Simulation summary

* Zr₂MoGe₆ (C222): PBEsol+DMFT computed Eg 0.00 eV
* Y₄Pt₄Ga (C2/m): SevenNet-0 (machine-learned potential) lowest q = 0 optical phonon frequency ν_opt (minus sign if imaginary) 50.11 1/cm
* Sc₂S₂Se (R3̄m): r²SCAN+D3(BJ) B0 41 GPa
* Co₂Sn₃ (P4̄c2), -2% biaxial strain in the (001) plane: PBEsol (remark: doubtful) degree of spin polarisation around EF -4.71 %, largest single-site spin moment (m_max) 0.322 μB, total energy per atom referenced to zero strain 9.702 meV atom⁻¹
* KLiZnO₂ (C2/m): MACE-MPA-0 (machine-learned potential) volume 13.4 Å^3/atom
* Sc2GaF9 (P-3m1), -2.4% uniaxial strain along [0001]: PET-MAD-S 1.6+D3(BJ) (machine-learned potential) total energy per atom referenced to zero strain 1.704 meV atom⁻¹, longitudinal stress in uniaxial tension (+) or compression (−) -1.453 GPa
* Pd₆NiBi (P4/mmm), +2% uniaxial strain along [001]: r2SCAN computed Eg 0.00 eV
* ordered Ba₀.₅Ca₀.₅Pb₂ (Pnma), +1.5% biaxial strain in the (010) plane: r2SCAN lattice parameter a 9.661 Å, cell length b 7.173 Å, c-axis length 11.97 Å, ρ_calc 8.054 g/cm³, mean nearest-neighbour (NN) spacing 3.242 Å, distance from calcium to the closest atom in its first coordination shell 3.216 Å
* PtO₂ (platinum(IV) oxide) (Pa3̄), -2.4% biaxial strain in the (111) plane: HSE06 computed Eg^dir 1.544 eV
* TaWSSe₃ (P3̄m1), at 8 GPa: r²SCAN+D3(BJ) lattice parameter a 3.261 Å, c-axis length 24.03 Å, ρ_calc 9.510 g/cm³, mean nearest-neighbour (NN) spacing 2.490 Å, distance from tungsten to the closest atom in its first coordination shell 2.407 Å, longest W bond length in the first coordination shell 2.515 Å
* Nb2CSe2 (R-3m), +2% biaxial strain in the (0001) plane: OFR2 (remark: doubtful: the average over energy may be far from the value at the Fermi level itself, and can even change the other way) mean density of states in a window of roughly ±0.2 eV centred on EF 0.259 states/eV per atom
* Hf3In2 (R-3m): r2SCAN computed Eg 0.00 eV
* Hf₂ZrGeO₈ (I4̄2m): r2SCAN volume 10.8 Å^3/atom
* MgTa₄InC₂ (P6̄m2): vdW-DF-cx mean density of states in a window of roughly ±0.2 eV centred on EF 0.417 states/eV per atom
* Y₃FeInS₇ (P6₃): PET-OMat-S (machine-learned potential) modulus of rigidity (Hill average) 29.82 GPa, E_VRH 77.29 GPa, elastic stiffness coefficient c11 101.8 GPa, elastic stiffness coefficient c12 39.91 GPa, elastic stiffness coefficient c13 42.95 GPa, elastic stiffness coefficient c33 113.8 GPa
* HfZn₃AlGa₂ (C2/c): r²SCAN+SOC mean density of states in a window of roughly ±0.4 eV centred on EF 0.260 states/eV per atom
* Ba₂IrNiCd₄ (Amm2): SevenNet-l3i5 (machine-learned potential) volume 26.5 Å^3/atom
* MgFe₂B₂ (I4/mmm): PBEsol (remark: not the ground state) lowest q = 0 optical phonon frequency ν_opt (minus sign if imaginary) 245.4 1/cm
* Ca₂PtRhSi₂ (P2₁/m), +0.75% biaxial strain in the (001) plane: rSCAN mean density of states in a window of roughly ±0.4 eV centred on EF 0.526 states/eV per atom
* Re₃Ir (Pm3̄m), on the lattice of Mn3Ir: LDA mean density of states in a window of roughly ±0.2 eV centred on EF 0.609 states/eV per atom, average electron speed at the Fermi level 7.157 10⁵ m/s, modulus of rigidity (Hill average) 473.3 GPa, E_VRH 1241 GPa, elastic stiffness coefficient c11 1486 GPa, elastic stiffness coefficient c12 901.3 GPa
* NiGe (nickel germanide) (P6₃/mmc): LDA mean density of states in a window of roughly ±0.2 eV centred on EF 0.482 states/eV per atom, average electron speed at the Fermi level 6.747 10⁵ m/s
* stibnite (antimony sulfide), +1.5% biaxial strain in the (100) plane, other dimensions held: rev-vdW-DF2 electron band mass 0.44 m_e
* Sr₂PtGe (R3m): HSE06 (remark: doubtful) average electron speed at the Fermi level 3.552 10⁵ m/s
* Ta₂Mn₃Al (P4/mmm), -3.6% biaxial strain in the (110) plane: MACE-MPA-0 (machine-learned potential) total energy per atom referenced to zero strain 48.76 meV atom⁻¹, mean biaxial stress (tension positive) -17.05 GPa
* WTa₂Si₂C₅ (R3m): PBEsol formation energy 0.17 eV/atom
* FeAu5 (C2/m): r2SCAN ρ_calc 17.07 g/cm³, mean nearest-neighbour (NN) spacing 2.787 Å, lattice parameter a 9.577 Å, cell length b 2.907 Å, c-axis length 7.948 Å, lattice parameter β (conventional cell) 113.7 °
* Pb4GeSi7 (P3m1), on the lattice of Sn4GeSi7: r2SCAN mean density of states in a window of roughly ±0.4 eV centred on EF 0.239 states/eV per atom
* Al₅InN₂As₄ (P3m1): HSE06 (remark: doubtful: it includes the strain energy of another functional's geometry) formation energy -0.36 eV/atom
* NbV2CrN4 (Cmmm): optB88-vdW magnetic moment 0.13 Bohr magnetons per atom
* Mg₂PbH₆ (P3̄1m): PET-MAD-S 1.6 (machine-learned potential) B0 38 GPa
* PtAg₃ (P6₃/mmc), started as Cmcm: PET-OMAD-S (machine-learned potential) B0 126 GPa
* Ag2Ga2Se3S (Fmm2), on the lattice of In2Ga2Se3S: PBEsol (remark: doubtful: the gap is so narrow that the bands may be crossed or inverted) computed Eg^dir 0.562 eV